We ran DFT-r2SCAN on the Al-P pair (Al on Ru's site and P on Ru's site) in Ru [P63/mmc] (96-site supercell, 3.81 Å apart, on lattice sites 3.79 Å apart, sharing 4 host neighbours) (remark: this method missed its lab check on indium's pairs in Cu and Ag; the interaction reaches far, so further shells and periodic images may matter) and found that its binding energy (positive for attraction) is -0.001 eV.

When the B-H pair (interstitial B and interstitial H) in molybdenum [No. 229] (108-site supercell, B–H distance 3.88 Å, no shared host neighbors, B coordinated by 6 Mo and H by 4 Mo) is calculated with DFT-r2SCAN (remark: not checked against measurements), the binding energy (positive for attraction) is 0.068 eV.

When the Zr-S pair (Zr on Cu's site and S on Cu's site) in copper [No. 225] (supercell of 108 sites, pair 2.56 Å apart on sites 2.53 Å apart, no host atom adjacent to both) is calculated with DFT-r2SCAN (remark: this method missed its lab check on indium's pairs in Cu and Ag), the binding energy (positive for attraction) is 0.501 eV.